We ran DFT-PBEsol on InGaAl2Sb2As2 [P2] (1 + 1 superlattice) and found that its ΔHf is 0.00 eV atom⁻¹.